Computed values

Compound & Symmetry & Case & Method & Remark & Result \\
\hline
rhombohedral Hf$_{3}$Sb$_{2}$N$_{2}$ & R-3m & - & DFT-r2SCAN & - & density 10.58 g/cm³; energy above competing phases 142 meV/atom; cohesive energy 5.98 eV/atom; states at Fermi level 0.28 per eV per atom \\
BiRh2Te3 & Pc & - & DFT-r2SCAN & - & energy of formation -0.42 eV per atom \\
orthorhombic Y$_{2}$AlGeSi & Imm2 & - & DFT-r2SCAN & - & shear modulus 59 GPa; Young's modulus 145 GPa \\
orthorhombic Li$_{3}$Mg$_{3}$SbAs$_{2}$ & Imm2 & - & r2SCAN+rVV10 & - & bulk modulus 47 GPa \\
Gd3O4 & P-3m1 & (01-16) surface & DFT-r2SCAN & - & surface energy 0.98 J/m² \\
monoclinic Hf$_{5}$NbC$_{5}$ & C2/m & - & DFT-r2SCAN & - & shear modulus 161 GPa; Young's modulus 390 GPa \\
orthorhombic Hf$_{6}$Sb$_{2}$N & P2$_{1}$2$_{1}$2 & - & DFT-r2SCAN & - & net moment 0.00 μB per atom \\
tetragonal Li$_{3}$CuGa$_{4}$S$_{8}$ & P-4 & - & DFT-r2SCAN & - & energy of formation -1.07 eV per atom \\
Ba3Y2O6 & Cmce & - & DFT-r2SCAN & - & density 5.53 g/cm³; energy above competing phases 45 meV/atom; cohesive energy 6.09 eV/atom \\
triclinic Mg$_{20}$Sb$_{13}$ & P-1 & - & r2SCAN+rVV10 & - & volume 28.0 Å³ per atom \\
Ni4GeSi & P-6m2 & - & DFT-r2SCAN & - & density 8.38 g/cm³; energy above competing phases 60 meV/atom; cohesive energy 4.87 eV/atom; states at Fermi level 0.58 per eV per atom \\
cubic Y$_{2}$Pt$_{2}$O$_{7}$ & Fd-3m & (211) slab & DFT-r2SCAN & may be polar & surface energy 2.17 J/m² \\
orthorhombic RbGeOF & Pna2$_{1}$ & substitutional Ga impurity at the Ge site (Ga$_{\mathrm{Ge}}$) & r2SCAN+rVV10, against HSE06's band edges & - & defect's donor level, below the conduction-band bottom 2.53 eV; defect's acceptor level, above the valence-band top 2.07 eV; defect's deepest level, from the nearer band edge 2.07 eV \\
Sc3In2N2 & R-3m & - & DFT-r2SCAN & - & net moment 0.00 μB per atom \\
tetragonal Ag$_{2}$InGaSe$_{4}$ & I-4 & - & r2SCAN+rVV10 & - & volume 26.1 Å³ per atom \\
tetragonal Pt$_{2}$NiGa & P4/mmm & - & DFT-r2SCAN & - & density 15.66 g/cm³; energy above competing phases -25 meV/atom; cohesive energy 5.18 eV/atom; states at Fermi level 0.43 per eV per atom \\
orthorhombic Cs$_{2}$RuRh$_{3}$Sb$_{4}$ & C222 & - & r2SCAN+rVV10 & - & net moment 0.00 μB per atom \\
CaAu3Si & P4/nmm & - & DFT-r2SCAN & - & bulk modulus 94 GPa \\
Zr14NbAg2Hg2Sn & P42/m & (201) surface & r2SCAN+rVV10 & - & surface energy 2.09 J/m² \\
LaCo3Al3 & P4/nmm & compare: mixture & RPBE against the same mixture relaxed again & - & energy in RPBE above the mixture of its competing phases 22 meV per atom \\
hexagonal La$_{5}$Si$_{3}$O$_{13}$ & P6$_{3}$/m & - & DFT-r2SCAN & - & elongation of the equilibrium shape 1.47; flatness of the equilibrium shape 1; share of the equilibrium shape on its main form of face 67 %; mean surface energy of the equilibrium shape 0.61 J/m²; formation energy of a 5 nm particle -3.425 eV per atom; sphericity of the equilibrium shape 0.90 \\
orthorhombic Ca$_{3}$Cd$_{8}$ & Immm & - & DFT-r2SCAN & - & computed band gap 0.00 eV \\
monoclinic LaCoSi$_{3}$ & C2/m & (001) slab, non-spin-polarized & DFT-r2SCAN & - & surface energy 1.05 J/m² \\
monoclinic neodymium vanadate & P2$_{1}$/c & (100) slab & DFT-r2SCAN & - & surface energy 0.61 J/m² \\
tetragonal Ag$_{2}$MgGeO$_{4}$ & I-4 & - & DFT-HSE06 & - & computed band gap 1.97 eV \\
monoclinic hafnium pyroarsenate & C2/c & - & DFT-r2SCAN & - & volume 19.1 Å³ per atom \\
PbScIn5Hf(BO3)8 & R3 & neutral O vacancy, O-rich & DFT-r2SCAN & - & defect formation energy 6.05 eV \\
tetragonal TiSiAs & P4/nmm & - & DFT-PBEsol & - & computed band gap 0.00 eV \\
rhombohedral Mg$_{3}$Cd$_{3}$Zn$_{2}$S$_{8}$ & R3m & - & r2SCAN+rVV10 & - & shear modulus 21 GPa; Young's modulus 57 GPa \\
cubic Pb$_{7}$BiTe$_{8}$ & Fm-3m & - & DFT-r2SCAN & - & bulk modulus 43 GPa \\
tetragonal manganese mononitride & P4/mmm & - & DFT-r2SCAN & - & shear modulus 79 GPa; Young's modulus 197 GPa \\
cubic Ge$_{13}$As$_{4}$Te$_{2}$ & Fd-3m & - & r2SCAN+rVV10 & - & net moment 0.00 μB per atom \\